First-principles data

W at the grain boundary of a Σ5 (001) twist bicrystal of fcc Rh, 1.38 solute atoms per nm² / RPBE (remark: the same calculation in r2SCAN missed its lab check) / minimum segregation energy over all sites, relative to the most stable bulk Rh site (negative if bound): -0.16 eV